Computed values

When ZnNb2Ti3 [Cmmm] is calculated with r2SCAN, the volume is 16.7 Å³ per atom.

When Li5PO [P4/mmm] is calculated with SCAN, the volume is 11.0 Å³ per atom.

We ran PET-OMAD-S (machine-learned potential) on Al8As5Sb3 [R3m] and found that its formation energy is -0.28 eV per atom.

We ran PBEsol on InLi4La [Cmmm] and found that its longitudinal speed of sound in a polycrystal is 3.768 km/s, its transverse speed of sound in a polycrystal is 2.141 km/s and its elastic Debye temperature is 253.7 K.

We ran PET-MAD-S 1.6 (machine-learned potential) on Au2B2STe2Se [C2] and found that its lowest optical phonon at the zone centre (negative if imaginary) is 14.65 cm⁻¹.

When MoMg3P4 [Pmn21] (-0.5% strain applied along the [100] axis) is calculated with TM, the volume is 23.2 Å³ per atom.

We ran r2SCAN on Sc2Lu2S4Br3Cl [Fmm2] and found that its electron effective mass is 1.60 electron masses.

We ran r2SCAN on BaFeSO [P21/m] and found that its calculated band gap is 0.95 eV.

We ran DD-RSH-CAM on Li6S2Se [I4/mmm] and found that its calculated smallest direct gap is 5.292 eV.

When AlSc2Y2N5 [R3m] is calculated with r2SCAN, the lowest optical phonon at the zone centre (negative if imaginary) is 103.2 cm⁻¹.

When Al2GaSc2N5 [R3m] is calculated with PBEsol, the electron effective mass is 0.42 electron masses.

When MgBaPH [P63mc] (-3% equibiaxial strain in (0001), other strain components zero) is calculated with PBEsol (remark: without LO-TO splitting), the highest zone-center phonon is 1184 cm⁻¹.

When AgTe2S [Cm] is calculated with r2SCAN, the volume is 26.8 Å³ per atom.

When YHBrI [P63mc] is calculated with MACE-MPA-0+D3(BJ) (machine-learned potential), the lowest optical phonon at the zone centre (negative if imaginary) is 16.01 cm⁻¹.

We ran HSE06 on NbMo4 [R-3m] and found that its elastic constant C33 is 391.9 GPa, its elastic constant C44 is 138.8 GPa, its Poisson's ratio (Hill average) is 0.311, its longitudinal speed of sound in a polycrystal is 6.486 km/s, its transverse speed of sound in a polycrystal is 3.397 km/s and its elastic Debye temperature is 450.8 K. When Nb0.2Mo0.8 (alloy, bcc, Im-3m) is measured, the Debye temperature is 461 K (calorimetric).

We ran PBEsol on SnGe2C [R3m] and found that its density of states within about 0.2 eV of the Fermi level is 0.077 states/eV per atom, its shear modulus (Hill average) is 56.29 GPa, its Young's modulus (Hill average) is 139.4 GPa, its elastic constant C11 is 172.5 GPa, its elastic constant C12 is 51.52 GPa and its elastic constant C13 is 36.95 GPa.